DFT results

Formula	Case	Method	Remark	¹⁷O quadrupole coupling constant (C_Q) [MHz]
amorphous InGaZnO4	O atom (bonded to 1 In, 1 Ga and 1 Zn; to 1 In, 1 Ga and 2 Zn without the defect; 2.86 Å from the defect) at interstitial H (charge +1; as a hydroxyl; nearest metals In at 2.6 Å, Ga at 2.7 Å, Zn at 2.7 Å, Zn at 2.8 Å and Ga at 3.0 Å)	LAK on r²SCAN geometries	such values missed their lab check; a learned potential made the glass	5.59
In-Ga-O in the amorphous phase (In:Ga at. ratio 3:1)	O atom (bonded to 3 In; 2.67 Å from the defect) at interstitial H (charge +1; as a hydroxyl; nearest metals In at 2.5 Å, In at 2.7 Å, In at 2.7 Å, In at 2.9 Å and In at 3.2 Å)	HSE06 on r²SCAN geometries	such values missed their lab check; a learned potential made the glass	4.39